Calculated properties

r2SCAN+rVV10 run on amorphous 61.4HfO2-20.5Al2O3-18.1SiO2 (mol%) (remark: a learned potential made the glass) finished: electronic dielectric constant = 3.57, static dielectric constant = 13.0
r2SCAN+rVV10 run on amorphous Si36Ge28Se36 (remark: a learned potential made the glass) finished: electronic dielectric constant = 10.6, static dielectric constant = 13.7
r2SCAN+rVV10 run on amorphous Hf52Si48 oxynitride with 50% N (remark: a learned potential made the glass) finished: electronic dielectric constant = 4.66, static dielectric constant = 15.1
r2SCAN+rVV10 run on amorphous In55Ga17Zn17Si11 oxide (remark: a learned potential made the glass) finished: electronic dielectric constant = 4.00, static dielectric constant = 13.9